{"formula": "monoclinic SrBiO3", "xc": "the RPA on a reaction (on r2SCAN's orbitals)", "mean voltage with Li down to 1.5 V by the RPA [V]": 2.08}
{"formula": "BiScO4", "sg": "P2/c", "xc": "the RPA on a reaction (on r2SCAN's orbitals, with some energies from r2SCAN)", "remark": "from its rivals", "mean voltage with Li down to 1.5 V by the RPA [V]": 2.48}